| compound | space group | system | functional | result | observed |
|---|---|---|---|---|---|
| RbLiCrO4 | P31c | - | r²SCAN+rVV10 | mass density 3.10 g cm⁻³; decomposition energy (negative if stable) -5 meV per atom; cohesion energy 4.69 eV atom⁻¹ | - |
| CuAuI2 | Pccm | - | optB86b-vdW | mass density 7.29 g cm⁻³; decomposition energy (negative if stable) 117 meV per atom | - |
| In3AsSe3 | P3m1 | - | r²SCAN+rVV10 | mass density 5.64 g cm⁻³; decomposition energy (negative if stable) 20 meV per atom; cohesion energy 3.29 eV atom⁻¹ | - |
| Na4B2O5 | C2/c | - | DFT-r2SCAN | mass density 2.61 g cm⁻³; decomposition energy (negative if stable) -14 meV per atom; cohesion energy 5.07 eV atom⁻¹ | - |
| SrB4O7 (strontium tetraborate) | Pmn21 | - | r²SCAN+rVV10 | mass density 4.05 g cm⁻³; decomposition energy (negative if stable) -48 meV per atom; cohesion energy 6.81 eV atom⁻¹ | density = 4 g/cm³ |
| YScS2 | I41/amd | - | DFT-PBEsol | mass density 4.37 g cm⁻³; density of states at the Fermi level 0.50 per eV per atom | - |
| LiTi2Si2 | Immm | - | DFT-PBE | mass density 3.57 g cm⁻³; decomposition energy (negative if stable) 106 meV per atom; cohesion energy 4.80 eV atom⁻¹; density of states at the Fermi level 0.54 per eV per atom | - |
| Hg2IF3 | Cm | - | r²SCAN+D4 | mass density 8.03 g cm⁻³; decomposition energy (negative if stable) 87 meV per atom | - |
| LuYC2OBr2 | Cm | no spin | r²SCAN+rVV10 | mass density 5.51 g cm⁻³; cohesion energy 5.82 eV atom⁻¹ | - |
| Li4SrP2 | R-3m | - | DFT-r2SCAN | mass density 2.36 g cm⁻³; decomposition energy (negative if stable) -13 meV per atom; cohesion energy 3.09 eV atom⁻¹ | - |
| CsNaLi3Cl5 | Pmc21 | - | DFT-r2SCAN | mass density 2.39 g cm⁻³; decomposition energy (negative if stable) 33 meV per atom; cohesion energy 3.39 eV atom⁻¹ | - |
| LuSc(BO3)2 | P21/c | - | DFT-r2SCAN | mass density 5.27 g cm⁻³; decomposition energy (negative if stable) 12 meV per atom; cohesion energy 7.07 eV atom⁻¹ | - |